Formula; Symmetry; System; Method; Result
Cd7Ir3; Im-3m; under biaxial strain of -1% in the (111) plane; r2SCAN; "cell parameter a 9.421 angstrom; mass density 10.84 g/cm³; mean nearest-neighbour (NN) spacing 2.747 angstrom; minimum first-shell distance around Ir 2.715 angstrom; longest Ir bond length in the first coordination shell 2.817 angstrom; strain perpendicular to the (111) plane 1.338 %"
ZrZnPbAl; Pmmm; -; r2SCAN; "cell parameter a 4.182 angstrom; b-axis length 4.191 angstrom; lattice constant c 4.483 angstrom; mass density 8.259 g/cm³; mean nearest-neighbour (NN) spacing 2.960 angstrom; minimum first-shell distance around Pb 2.960 angstrom"